DFT results

Calculations on Sn_i in amorphous Ta50N32O18 (relaxed from the largest voids, mean over sites) with r2SCAN (remark: a learned potential made the glass) yield a Bader effective charge of Sn at its stable site, positive for electron loss of 0.29 e, a Bader atomic volume of Sn in the relaxed resting position of 22.2 Å3, a magnetic moment of Sn at its equilibrium site of 0.0 Bohr magnetons and a dNN of Sn at its relaxed site of 2.34 Å.